Calculated properties

monoclinic-phase ZrO2(-111) without adsorbates, recoil ejection of O from the surface, O sitting 0.45 Å below the top atom, 3-fold coordinated to substrate Zr, one run after a 10.53 eV kick straight out along the normal, lateral cell area 1.33 nm², 0 K
functional: r2SCAN molecular dynamics
vertical rise Δz of O at 4.86 fs: 0.54 Å
vertical rise Δz of O at 10.25 fs: 1.07 Å
vertical rise Δz of O at 15.64 fs: 1.51 Å
vertical rise Δz of O at 23.83 fs: 2.04 Å
vertical rise Δz of O at 33.71 fs: 2.57 Å
vertical rise Δz of O at 43.21 fs: 3.00 Å

bare amorphous HfO2, recoil ejection of O from the surface, kick along the outward normal to the O atom, which has 2 O-Hf bonds to the surface and is outermost, 1.19 nm² cell at 0 K, one trajectory after a recoil of 10.46 eV
functional: r2SCAN molecular dynamics
remark: a learned potential made the glass
vertical rise Δz of O at 4.93 fs: 0.54 Å
vertical rise Δz of O at 10.66 fs: 1.07 Å
vertical rise Δz of O at 16.67 fs: 1.50 Å
vertical rise Δz of O at 25.9 fs: 2.02 Å
vertical rise Δz of O at 36.91 fs: 2.53 Å
vertical rise Δz of O at 49.61 fs: 3.03 Å

(101) face of low-cristobalite SiO2 carrying 4.9 F atoms per nm², recoil ejection of O from the surface, kick 25° from the outward normal at a random open azimuth to the O atom, which has 2 O-Si bonds to the surface and lies 1.42 Å below the highest atom, 1.63 nm² cell at 0 K, one trajectory after a recoil of 14.03 eV
functional: r2SCAN molecular dynamics
vertical rise Δz of O at 5.02 fs: 0.57 Å
vertical rise Δz of O at 10.07 fs: 1.07 Å
vertical rise Δz of O at 16.63 fs: 1.56 Å
vertical rise Δz of O at 24.85 fs: 2.05 Å
vertical rise Δz of O at 34.47 fs: 2.54 Å
vertical rise Δz of O at 45.4 fs: 3.03 Å

initially bare TiN(100), then modified (N replaced by O: 8.4 per nm²), recoil ejection of O from the surface, kick along the outward normal to the O atom, which has 5 O-Ti bonds to the surface and lies 0.18 Å below the highest atom, 0.71 nm² cell at 0 K, one trajectory after a recoil of 9.712 eV
functional: r2SCAN molecular dynamics
vertical rise Δz of O at 49.93 fs: 3.56 Å
vertical rise Δz of O at 60.57 fs: 4.01 Å